Computed values

| formula | space group | functional | result |
|---|---|---|---|
| monoclinic CdH3IN | #12 | HSE06+D3 | net spin moment 0.0 μB per atom |
| TiHCl | Pmmn | rev-vdW-DF2 | density 3.07 g/cm³; energy relative to the most stable decomposition products 185 meV atom⁻¹; total density of states (TDOS) at EF 0.73 per eV per atom |